Ba3OTe2 (space group P-3m1) by MACE-MPA-0 (machine-learned potential) → volume per atom 35.7 Å3/atom
Hf4CuZn intermetallic (space group P4/mmm) by MACE-MPA-0 (machine-learned potential) → ΔHf -0.17 eV atom⁻¹
HfRb2F4Cl2 (space group C2/m) by r2SCAN+D3(BJ) (remark: doubtful: it includes the strain energy of another functional's geometry) → ΔHf -3.26 eV atom⁻¹
PbSnTeSe (space group P21/m), +3.6% shear strain between [100] and [010] by HISS+SOC → theoretical electronic band gap 0.61 eV